Calculated properties

OH-terminated α-cristobalite SiO2(101) bearing 4.9 single Si–OH groups per square nanometer, N atom (in C6H19N3Sb; bonded to 2 C and Sb) of reacted Sb(NMe2)3 (turned into C6H19N3Sb (with H from the slab, on O)), adsorbed at an areal density of 0.61/nm²
functional: r2SCAN ΔSCF on r2SCAN+rVV10 geometries
remark: not checked against measurements; other products may be lower
initial-state part of the N 1s shift (relative to N bonded to 2 C and Sb in gaseous Sb(NMe2)3): 0.60 eV

bare TiN(100), N atom (bonded to 2 C and Ta; N-C 1.44 Å, N-Ta 2.06 Å) of intact adsorbed Ta(NMe2)5, coverage 0.86 per nm²
functional: r2SCAN ΔSCF on r2SCAN+rVV10 geometries
remark: its lab check passed, but had no case like this
initial-state component of the N 1s binding energy shift with respect to the substrate line: -0.03 eV